[hybrid DFT (HSE06)] RhCoAgF₆ [P312, trigonal]: maximum spin magnetic moment on a single atom = 2.639 μ_B, median optical transition energy = 9.689 eV
[OFR2] GeGa₄STe₆ [P-3m1, trigonal], using the GeIn₄STe₆ cell parameters: average DOS within approximately ±0.4 eV of the Fermi level = 0.456 states/eV per atom
[DFT-PBEsol] NbCo3B2 [P6/mmm] (remark: without LO-TO splitting): top zone-centre optical mode = 746 cm⁻¹
[rev-vdW-DF2] GeSeTe [P2₁/m, monoclinic]: ΔE_f = -0.1 eV/atom
[DFT (r2SCAN)] SnPb₇S₆Se₂ [C2/m, monoclinic], (100) in-plane biaxial strain of -1.5%: average volume per atom = 27 A^3/atom
[evGW@r²SCAN] ordered Al₀.₅Ga₀.₅NbO₄ [Cm, monoclinic], uniaxial strain ∥ [001]: +1%: calculated energy band gap = 6.3 eV
[Stillinger-Weber (force field)] ordered W₀.₅Mo₀.₅S₁.₅Se₀.₅, ultrathin sheet, +2% in-plane uniaxial strain perpendicular to the shortest lattice vector, other dimensions fixed: total energy per atom referenced to zero strain = 4.100 meV per atom, uniaxial stress (tension positive) = 2.221 N/m
[MACE-MPA-0 (machine-learned potential)] ZnIr₃Mo₂ [P4/mmm, tetragonal] (remark: without LO-TO splitting): top zone-centre optical mode = 218 cm⁻¹